Crystal  Space group  Method  Mean distance from the Cu site to its first shell of neighbours [Å]
monoclinic Cu6Si2O7  #13  DFT-r2SCAN  2.078
monoclinic Cu4HfGeO8  #12  DFT-r2SCAN  2.034